Calculated properties

HfPtSe2Te2 (space group P-3m1) by r2SCAN+rVV10 → lattice constant a 3.816 Å, lattice constant c 12.11 Å
Ir5Y2P2 (space group P4/mmm, tetragonal), neutral native P interstitial, 36 atoms/cell by LDA → density of states within about 0.4 eV of the Fermi level 0.304 states/eV per atom
ordered CdSe0.75Te0.25 (space group Pm, monoclinic), Cl substituting for Se (site 3 of 3), 1-in-12 replacement by GGA-PBEsol → computed widest gap near the Fermi level 0.290 eV, computed gap between filled and empty levels 0.000 eV
CrB-type zirconium monosilicide, Pb substituting for Si, 1-in-12 replacement by HSE → substitution energy 2.69 eV